## Si(100)-(2×1), with one NH2 and one H on each dimer, and every NH2 on the same side of the row, band of the rock of CH3 bonded to Si (mixed with the antisymmetric Si-C stretch of CH3 bonded to Si; the 2nd highest in wavenumber of 3 such; 2 modes per cell) at the reacting site after the step N-H* + SiMe3(NMe2) → N-SiMe3* + HNMe2, 1.2 nm² cell
r2SCAN+rVV10 results
remark: the product may have lower forms
mean harmonic wavenumber weighted by IR intensity: 758 cm⁻¹
harmonic freq. (deuterated, H → D): 622 cm⁻¹

## hexagonal tungsten carbide (WC) in P-6m2, Au diffusing by the vacancy mechanism, W sublattice, paired with V_W, rich limits at the elemental references or the onset of spontaneous vacancy formation, other compounds not considered
optB86b-vdW on r2SCAN geometries results
remark: the same calculation in r2SCAN missed its lab check; diffusion in real samples may be far faster
activation energy of diffusion with equilibrium vacancies, W-rich: 9.50 eV
activation energy of diffusion with equilibrium vacancies, C-rich: 9.01 eV

## clean (111) surface of gold, gain peak (mostly the antisymmetric deformation of CH3 bonded to Si) in the infrared difference spectrum (after less before, reacting groups only, field normal to the surface, 20 cm-1 line width) of the step SiMe3(NMe2) → SiMe3* + NMe2*, supercell cross-section 1.2 nm²
r2SCAN+rVV10 results
remark: not checked against measurements; the real surface's full reconstruction is left out; the product may have lower forms
per-cell gain in infrared absorption intensity, given as that of one equally tall line: 2.3 km/mol

## Si dangling-bond defect of the Si_2O≡Si type near the interface of HfO₂ on Si(001), 0.6 Å into the Si from interface 2, the lower (001) face of Si against HfO2, total charge 0, reaction: Si-H + HF → Si-F + H2
HISS results
remark: one path at one site in one model; not checked against measurements
E_TS − E_IS: 1.23 eV
barrier height for the reverse reaction: 2.48 eV
reaction energy (negative = exothermic): -1.26 eV

## baddeleyite-type hafnium oxide, substitutional Nb impurity at the Hf site next to a substitutional Sc impurity at the Hf site (Nb_Hf–Sc_Hf), defect charge +1, electron spin 1/2, point symmetry ~C1
r2SCAN on HSE06 geometries results
total hafnium spin population: -0.04 electrons
total niobium spin population: 0.00 electrons
total oxygen spin population: 1.05 electrons
total scandium spin population: -0.01 electrons

## wurtzite AlN with Mg on 8.33% of the cation sites and Zr on 8.33% of the cation sites, (0001) film at -3% biaxial strain, one quasi-random Al40Mg4Zr4N48 cell, uniform polarization reversal through the layered hexagonal structure
r2SCAN+rVV10 results
mean anion displacement relative to the cations: 1.265 Å
effective charge of an anion over its travel: -2.91 e

## the reaction CCCH(O)O* → CCCHO* + O* on Ir(100)
RPBE//rev-vdW-DF2 results
intrinsic activation energy of the surface step, from the adsorbed reactant: 0.06 eV

## Ru at the coincidence interface of Rh(111) with two sheets of graphene, one solute in every 0.81 nm², 13:16 surface cells coincident, 13.9° twist, graphene lattice strained by -1.6% and -1.6%
r2SCAN+rVV10 results
remark: not checked against measurements; an idealized interface, with no sites tried inside the graphene; the host has moments that may be an artifact
E_seg^FS, solute from a bulk substitutional site in Rh to the Rh fracture surface (negative = binding): -0.11 eV

## diamond (Fd-3m) with 0.781% of the C atoms replaced by Ga (1.4×10²¹ cm⁻³), regularly spaced neutral dopants, constrained to the pristine r2SCAN cell, no SO coupling
LAK on r2SCAN geometries results
remark: not checked against measurements; its carriers are neither clearly free nor bound; the valence band edge is ill-defined
calculated center of gravity of the minority-spin in-gap impurity band relative to the valence-band maximum: 0.41 eV
calculated low-energy edge of the spin-minority impurity band (IB) in the forbidden gap, measured from the VB top: 0.23 eV
calculated E_top − E_VBM of the minority-spin in-gap impurity band: 0.66 eV
degree of filling of the minority-spin dopant band in the forbidden gap: 58 %
degree of localisation on Ga of the minority-spin impurity band in the gap: 21 %
combined contribution of the sites adjacent to the Ga dopant to the spin-minority defect band in the gap: 30 %

## amorphous In-Ga-Zn oxide (In:Ga:Zn = 3:1:2), O atom (bonded to 3 In and 1 Ga; 3.86 Å from the defect) at an O vacancy (charge 0; the missing O was bonded to 1 In and 2 Zn; nearest metals Zn at 1.7 Å, Zn at 1.8 Å, In at 1.8 Å, In at 3.2 Å and Ga at 3.5 Å)
DFT-r2SCAN results
remark: such values missed their lab check; a learned potential made the glass
C_Q (e²qQ/h) of ¹⁷O: -2.49 MHz
EFG tensor asymmetry: 0.77

## amorphous oxide of In and Zn in the atomic ratio 2:1, O atom (bonded to 3 In and 1 Zn; 2.87 Å from the defect) at interstitial H (charge +1; as a hydroxyl; nearest metals Zn at 2.4 Å, Zn at 2.5 Å, Zn at 2.5 Å, In at 2.8 Å and Zn at 2.9 Å)
DFT-r2SCAN results
remark: such values missed their lab check; a learned potential made the glass
C_Q (e²qQ/h) of ¹⁷O: -1.85 MHz
EFG tensor asymmetry: 0.64

## S_O near the a-SiO₂/monolayer MoS₂ interface, interface 2, depth 2.5 Å into a-SiO₂, 2 silicon neighbors
HSE06+D3(BJ) results
remark: one site in one model; shallow levels aren't counted
stable charge state q for all Fermi levels in the gap of the MoS₂ monolayer: 0.00 e

## van der Waals heterostructure of monolayer WSe₂ on polar monolayer In₂S₃ (α-In₂Se₃ structure), 2×2 on √3×√3 R30°, polar layer lattice-matched by strain and polarized away from WSe₂, contact on its octahedral side
rev-vdW-DF2 with spin-orbit coupling results
remark: not checked against measurements; rough, as the gap is nearly or fully closed; a negative gap means that bands overlap
calculated bandgap energy: -0.18 eV

## wet-etch reaction in which aqueous F⁻ breaks the Si-Si bond of silicon modeled as a SiH(SiH₃)₂-SiH₃ cluster, 1 M etchant, 3 more waters treated explicitly, associative channel
r2SCAN-D4/SMD//B3LYP-D4 results
remark: this method missed its lab check
effective activation Gibbs energy at 25 °C (maximum rise above the lowest preceding minimum, reactants included): 115.2 kJ mol⁻¹
lg(k/s⁻¹) per bond from Eyring theory at 25 °C and c(etchant) = 1 mol/L: -7.4

## A-lanthanum oxide, substitutional Al impurity at the La site next to a substitutional Ge impurity at the La site (Al_La–Ge_La), defect charge -1, near-Cs geometry, strictly C1
PBEsol at r2SCAN's lattice results
average distance between the defect Al atom and 4 neighboring O atoms: 1.810 Å

## hexagonal rhenium (Re) in P6₃/mmc, Sn diffusing by the vacancy mechanism, replacing rhenium, with a rhenium-site vacancy as its partner
DFT-r2SCAN results
remark: not checked against measurements
migration barrier within the (001) plane: 2.00 eV
upper bound on the migration barrier for three-dimensional diffusion: 2.01 eV
peak energy of the highest impurity–vacancy exchange step, measured from the most strongly bound impurity–vacancy pair: 1.09 eV
E_b(solute–vacancy), with E_b > 0 for attraction: 0.52 eV